We ran r2SCAN+rVV10 on CaCs$_{2}$I$_{6}$Li$_{2}$ [#12] and found that its mean Bader basin volume V$_{Bader}$ of Cs is 43.7 Å^3, its mean Bader basin volume V$_{Bader}$ of Li is 4.4 Å^3, its mean Bader basin volume V$_{Bader}$ of Ca is 14.5 Å^3 and its mean Bader basin volume V$_{Bader}$ of I is 60.4 Å^3.